intermetallic Ir6GaAl5 (#65), on the lattice of Co6GaAl5 by HSE06 => theoretical band gap 0.00 eV
tetragonal CHN by revM06 => theoretical band gap 10.21 eV
intermetallic CeRhIn (#189), +1.5% biaxial strain in the (0001) plane, other dimensions held by r²SCAN => theoretical band gap 0.00 eV
intermetallic TiPdZn6 (#12), on the lattice of TiPdAu6 by PBEsol => theoretical band gap 0.00 eV
intermetallic Fe2NiPd (#123) by PBEsol+DMFT => theoretical band gap 0.00 eV
Mg4Nb2Se9 (P63/m) by r2SCANh => theoretical band gap 1.93 eV
NaCaTlSi (F-43m) by mBJ => theoretical band gap 0.28 eV
BeO (P42/mnm) by HSE06@PBE => theoretical band gap 9.04 eV [expt.: BeO (adamantine): band gap 10.5 eV (300 K)]
Ge2S3Te, atomically thin sheet, +1.6% biaxial strain in its plane by HSE12s => theoretical band gap 0.00 eV
Zr2S (zirconium sulfide) (#194), at 7.5 GPa by PBEsol => theoretical band gap 0.00 eV
27H-silicon carbide (#156) by rev-vdW-DF2 => theoretical band gap 1.99 eV [expt.: SiC (4H, P63mc): band gap 3.23 eV (indirect)]
PbHg2Se2Te (#71) by PBEsol+D3(BJ) => theoretical band gap 0.00 eV
In3NiAl3Ge2 (indium nickel aluminum germanide) (#189) by HSE06 => theoretical band gap 0.00 eV
CuAu-type NiPt, +2.4% biaxial strain in the (100) plane, other dimensions held by HSE06 => theoretical band gap 0.00 eV [expt.: unstrained Pt0.5Ni0.5 (alloy, disordered fcc, Fm-3m): band gap 0 eV (a metal, no gap)]
Ga2Al4P3As3 (Pm), -0.5% biaxial strain in the (001) plane by mBJ => theoretical band gap 1.98 eV
GaAl4As4Sb (#44), +0.75% biaxial strain in the (001) plane by LC-ωPBE (remark: doubtful: the k-mesh, or the interpolation on it, may be too coarse) => theoretical band gap 7.19 eV